## AsMgRu [P4/nmm, No. 129]
r2SCAN+SOC results
E_f: -0.5 eV/atom

## HfLuO6Sb [P312, No. 149]
SevenNet-0 (machine-learned potential) results
E_f: -2.8 eV/atom